Computed values

monoclinic HfO2, Sr incorporated on the Hf sublattice complexed with C incorporated on the O sublattice, charge -1, spin 1/2, on the O site with 3 Hf at a mean 2.08 Å, about C1 symmetry, nucleus: Hf with 7 O at 2.05 to 2.21 Å, 3.04 Å from the atom with the most spin by HSE06 hybrid DFT (remark: the isotropic part lacks core polarization) → isotropic hyperfine coupling constant of ¹⁷⁷Hf 8.37 MHz, ¹⁷⁷Hf anisotropic hyperfine parameter b (A∥ = a + 2b) 0.87 MHz